r²SCAN+rVV10 gives Bi2LaO6Sc (R3, #146) (remark: doubtful: it includes the strain energy of another functional's geometry) a formation energy from the elements of -2.56 eV atom⁻¹.